DFT results

With DD-PBE0 on HSE06 geometries, we obtain for interstitial F next to interstitial F in bixbyite In2O3 [Ia-3] (charge -1, spin 1/2, about C1 symmetry, nucleus: In with 6 O at 2.11 to 2.24 Å, 4.64 Å from the atom with the most spin) an atomic spin population (Voronoi partitioning) of 0.000 electrons. Calculations on a Ru substitutional on Si in 4H-SiC [P6₃mc] (on the 2b site with 4 C neighbours at a mean 1.89 Å) with r2SCAN with HSE06 band edges (remark: less sure for a partly filled d or f shell; the host's gap may be too narrow) yield a (+/0) charge transition level above the VBM of 0.92 eV, a (+/0) charge transition level below the CBM of 2.22 eV, a (0/-) charge transition level above the VBM of 2.82 eV and a (0/-) charge transition level below the CBM of 0.31 eV. With rev-vdW-DF2, we obtain for the band of the Ru-C stretch of CH bonded to two C and Ru (mixed with the skeletal bend at Ru bonded to five C and two O; skeletal bend at CH bonded to two C and Ru; one mode per cell) at the reacting site after the step O-H* + Ru(EtCp)(dmpd) → O-Ru(EtCp)* + Hdmpd (dmpd = 2,4-dimethylpentadienyl) on α-cristobalite SiO₂(101) slab bearing 4.9 single silanols (≡Si-OH) per square nanometer of surface (1.6 nm² cell) (remark: not checked against measurements; the product may have lower forms; less sure, as it couples to atoms that were held) an IR intensity per cell with the field normal to the surface of 1.1 km/mol. With LAK on r2SCAN geometries, we obtain for an O atom (bonded to 3 In and 1 Ga at 1.82 to 2.56 Å) in melt-quenched amorphous InGaZnO₄ (quench rate 270 K/ps) (defect-free, quenched sample 3) (remark: such values missed their lab check; a learned potential made the glass) a ¹⁷O C_Q of -4.38 MHz. Calculations on the Pd adatom on Pd/Si-terminated Fe2P-type Pd2Si(11-21) (top atoms shifted to the lowest form found in the cut's own cell) with PBEsol + transition-state theory with r2SCAN vibrations (remark: the same calculation in r2SCAN missed its lab check on pure metals' adatoms; the vibrations may not be converged with the k-points; the crystal distorts easily, so it may depend on the cell; may be far off, as the crystal is nearly unstable; the path runs obliquely to this direction) yield a log10 of the single-defect diffusivity transverse to [112̄] in cm² s⁻¹ at 300 °C of -7.1, a log10 of the surface mass-transport diffusivity δD (cm³/s) at 100 °C across [112̄], stoichiometric crystal of -30.4, a log10 of the surface mass-transport diffusivity δD (cm³/s) at 300 °C across [112̄], stoichiometric crystal of -22.9 and a log10 of the surface mass-transport diffusivity δD (cm³/s) at 400 °C across [112̄], stoichiometric crystal of -20.7. Calculations on the reaction Ru(tmm)(CO)3 → Ru(tmm)(CO)2* + CO (Ru(tmm)(CO)3 = tricarbonyl(trimethylenemethane)ruthenium) at a full inhibitor layer of trichloro(propyl)silane (bound by Si(nPr)Cl3 + H* → SiC3H7Cl2* + HCl; 2.6 per nm²) on a-Si₃N₄ surface bearing 4.3 NH₂ groups and 4.3 NH groups per nm² (1.16 nm² cell) with HSE06-D3(BJ)//r2SCAN+rVV10 (remark: not checked against measurements; its edge-sharing tetrahedra may be unusually reactive; one patch of a glass that a learned potential made; the slab has a lower form) yield a reaction energy from the separated reactants to the adsorbed products of 1.18 eV and a reaction energy to the fully separated products, referenced to the separated reactants of 1.35 eV. Calculations on the elementary step Al(Me-amd)(CH₃)* → Al(CH₃)* + Me-amd* on the Al/Sc-terminated Al₃Sc (111) facet (Me-amd: N,N'-dimethylacetamidinate) with r2SCAN+rVV10//rev-vdW-DF2 (remark: this method puts whole depositions too far uphill) yield an energy of reaction with all species adsorbed separately of -0.08 eV. Calculations on an isolated N⁰–Tl⁰ atom pair (lowest electronic state found, relative to the separate atoms) with scalar-relativistic MP2 (remark: not checked against measurements) yield a V(r = 0.2 Å) of 8914.5 eV, a V(r = 0.25 Å) of 5544.0 eV, a V(r = 0.3 Å) of 3611.1 eV, a V(r = 0.35 Å) of 2432.4 eV, a V(r = 0.4 Å) of 1702.2 eV and a V(r = 0.45 Å) of 1228.5 eV. Calculations on an isolated Li⁰–Ge⁰ atom pair (lowest electronic state found, relative to the separate atoms) with scalar-relativistic r2SCAN (remark: not checked against measurements) yield a V(r = 1.3 Å) of 6.904 eV, a V(r = 1.4 Å) of 4.808 eV, a V(r = 1.5 Å) of 2.866 eV, a V(r = 1.6 Å) of 1.399 eV, a V(r = 1.8 Å) of -0.464 eV and a V(r = 2 Å) of -1.393 eV. With PBE0-D3(BJ)//ωB97X-D3(BJ), we obtain for dissociative electron ionisation of an isolated HfClBr₃ molecule into HfBr₃⁺, atomic chlorine and 2 outgoing electrons (remark: not checked against measurements) a thermochemical threshold at 0 K of 12.72 eV. Calculations on the TiSi(210) slab with one As atom substituted at the Si site 0.7 Å below its Si/Ti-terminated surface (axes b < c < a) with rev-vdW-DF2 (remark: this method missed its lab check on pure metals) yield a substitution energy of As for Si (As referenced to gas-phase AsH₃ minus 3/2 H₂, Si to solid Si) of -1.15 eV and an energy of segregation from the corresponding site 5.0 Å deep to this site (negative if favorable) of -0.57 eV. Calculations on the gas-phase reaction CH3NCHC(CH2)OH → CH2CCHNCH2 + H2O with transition-state theory on PBE0-D3(BJ) with Lindemann falloff (remark: the same calculation in ωB97M-V missed its lab check on main-group rates) yield a log10 k (s⁻¹) at 300 °C in 100 Pa N₂ of -17.5. With LDA on r2SCAN geometries, we obtain for the I1-type BSF on (0001) in Ru [P6₃/mmc] (under 3% tensile strain along the plane's normal, counting the work against that constant stress) (remark: not checked against measurements) a fault energy per unit area of 294 mJ/m². Calculations on the gas-phase dissociation SiMe2Et → SiMe2 + C2H5 with PBE0-D3(BJ)//ωB97X-D3(BJ) (remark: not checked against measurements) yield a bond cleavage energy at 0 K of 2.63 eV. With DFT-r2SCAN, we obtain for a freestanding (110) thin film (t = 0.71 nm) of CuAl₂ [I4/mcm] (7 atomic layers, both faces Al-terminated and cut 0.77 Å above the next Cu layer, 300 K, current along [001], by projection on atomic spheres) a proportion of the total ballistic conductance G_bal in atomic plane 1 from the top (a plane of aluminum) of 6.3 %, a proportion of the total ballistic conductance G_bal in atomic plane 2 from the top (a plane of copper) of 31.1 %, a proportion of the total ballistic conductance G_bal in atomic plane 3 from the top (a plane of aluminum) of 6.8 % and a proportion of the total ballistic conductance G_bal in atomic plane 4 from the top (a plane of aluminum) of 11.5 %. Calculations on MoCl5 adsorbed on a full inhibitor layer of 3-hexyne (bound by hexyne + H* → C6H11*; 2.7 per nm²) on amorphous MoO₃ surface bearing 4.1 OH groups per square nanometer, a model of the native oxide on Mo metal (1.46 nm² cell) with transition-state theory on HSE06-D3(BJ)//r2SCAN+rVV10 (remark: not checked against measurements; one patch of a glass that a learned potential made; with estimated vibrations) yield a lg(k_des/s⁻¹), molecular desorption, T = 250 °C of 12.6. Calculations on an isolated Cr⁰–Re⁰ atom pair (lowest electronic state found, head-on collision, by centre-of-mass energy) with scalar-relativistic MP2 (remark: not checked against measurements; lacks spin-orbit coupling, which matters here; far from CCSD(T), as second order isn't enough) yield a r_min at 1 eV of 1.411 Å, a r_min at 3 eV of 1.392 Å, a r_min at 10 eV of 1.332 Å and a r_min at 30 eV of 1.220 Å. With RPBE//rev-vdW-DF2, we obtain for the reaction acac* → CH3C(O)CC(CH3)O* + H* on Ru/Si-terminated CsCl-type RuSi(110) (acac: acetylacetonate) an activation barrier relative to the adsorbed reactant of 0.44 eV. Calculations on the Σ83 (735)[11-2] symmetric tilt grain boundary in CsCl-type IrAl with DFT-r2SCAN (remark: not checked against measurements) yield a separation work of 3.31 J/m². With r2SCAN-D4//ωB97X-D3(BJ), we obtain for the gas-phase dissociation triaz → (CH3)2CHNN + NiPr (parent molecule: the neutral radical of the 1,3-diisopropyltriazenido ligand) (remark: not checked against measurements) a bond cleavage energy at 0 K of 1.83 eV. With r2SCAN on r2SCAN+rVV10 geometries, we obtain for intact adsorbed SiF2 on Ir(111)-(2×2)-O (θ = 1/4, fcc sites) (coverage 0.98 per nm²) (remark: a bond of the surface opens) a work function with the adsorbate present of 6.40 eV. Calculations on gaseous CdH (name: cadmium monohydride) with ωB97X-D3(BJ) yield a Hirshfeld atomic charge of Cd of 0.16 e, a Hirshfeld atomic charge of H of -0.16 e, a Hirshfeld spin population ρ_spin(Cd) of 0.76 and a Hirshfeld spin population ρ_spin(H) of 0.24. Calculations on the gas-phase reaction AlH2(CH2CHCH2) → AlH(CH2CHCH2) + H with a collision-limit estimate on ωB97M(2)//PBE0-D3(BJ) with Lindemann falloff (remark: not checked against measurements) yield a log₁₀ kub (s⁻¹), upper bound at T = 300 °C and p(N₂) = 100 Pa of -14.9. With r2SCAN + SOC + Boltzmann transport with a constant mean free path, we obtain for CaPdCd [Pnma] (r2SCAN structure, axes b < a < c) (remark: the same calculation in r2SCAN missed its lab check) an apparent carrier conc. n_Hall at 295 K (from magnitude of avg. RH) of 3.81 ×10²² cm⁻³ and a Hall mobility per nanometre of carrier mean free path (T = 295 K) of 1.04 cm2/V·s. Calculations on polar orthorhombic (Pca21) HfO2 with Mo on 12.5% of the cation sites and compensating vacancies on 6.25% of the cation sites (stress-free, one quasi-random Hf26Mo4O64 cell, single domain, axis 1 the long one and 3 along the polarization as counted from fluorite) with DFT-PBEsol (remark: not checked against measurements; functionals disagree widely) yield a piezoelectric coefficient e33 of -1.87 C/m². With a collision-limit estimate on CCSD(T)//PBE0-D3(BJ), we obtain for the gas-phase reaction B(NH2)3 → B(NH2)2 + NH2 (remark: not checked against measurements) a log10 of an upper bound on the high-pressure rate constant in s⁻¹ at 200 °C of -39.1, a log10 of an upper bound on the high-pressure rate constant in s⁻¹ at 300 °C of -29.1 and a log10 of an upper bound on the high-pressure rate constant in s⁻¹ at 400 °C of -22.1. With ωB97X-D3(BJ), we obtain for gaseous MoO2Cl(NH2)⁻ (doublet, anion of: amidochlorodioxomolybdenum) (remark: a structure keeps a stray imaginary mode) a N–Mo–O interatomic angle of 111 ° and a ∠O–Mo–O of 116 °. Calculations on gaseous Ni(CO)(PF3) (name: carbonyl(trifluorophosphine)nickel) with binary-encounter-Bethe (BEB) theory on Hartree-Fock orbitals with an ωB97M-V threshold (remark: not checked against measurements; its ionization threshold is unsure; Hartree-Fock's electronic state may differ from DFT's) yield a maximum total electron-impact ionization cross section of 11.1 Å² and an electron energy E_max at peak ionization cross section of 118 eV. Calculations on gaseous Fe(C4H6)(CO)3 (name: (butadiene)tricarbonyliron) with ωB97M-V//ωB97X-D3(BJ) yield a proportion of Fe 3d character in the vertically ionised molecular orbital of 59 %, a proportion of C 2p character in the vertically ionised molecular orbital of 27 %, a proportion of O 2p character in the vertically ionised molecular orbital of 8 % and a hole-orbital RMS radius (vertical ionisation) of 1.6 Å. With HSE06 on r2SCAN+rVV10 geometries, we obtain for Al-substituted Pbca HfO₂ (antipolar orthorhombic), Al/(all cations) = 18.8%, compensating O vacancy site fraction = 4.69% (stress-free, one quasi-random Hf26Al6O61 cell) (remark: not checked against measurements; the polar phase is strongly distorted) a ΔE vs. Pca2_1 of -7.7 meV per formula unit. Calculations on near-interfacial nitrogen vacancy in the Al₂O₃/Al₀.₂₅Ga₀.₇₅N(0001) system (1.5 Å into the Al0.25Ga0.75N from interface 1, the Ga face, (0001), of Al0.25Ga0.75N against Al2O3, at a site bonded to 1 Al + 3 Ga) with DFT-HSE06 (remark: one site in one model; a metastable level; the defect moves or rebonds away from this site; not converged with the cell's size; this method missed its lab check) yield a Franck–Condon (vertical) charge transition level, +3 → +2, above the Al₀.₂₅Ga₀.₇₅N valence band edge of 3.31 eV, a relaxation energy after the vertical transition from charge +3 to +2 of 1.64 eV, a Franck–Condon (vertical) charge transition level, +2 → +3, above the Al₀.₂₅Ga₀.₇₅N valence band edge of 0.18 eV, a relaxation energy after the vertical transition from charge +2 to +3 of 1.49 eV and a mass-weighted displacement ΔQ between charge states +3 and +2 of 5.6 amu^½ Å. With DFT-PBEsol, we obtain for Ti₈C₅ [R3̄m] (r2SCAN structure) a ρλ along the a axis at constant λ of 34.7 ×10⁻¹⁶ Ω m², a ρλ along the c axis at constant λ of 37.9 ×10⁻¹⁶ Ω m² and a constant-mean-free-path ρλ (harmonic mean over the three principal axes) of 35.7 ×10⁻¹⁶ Ω m².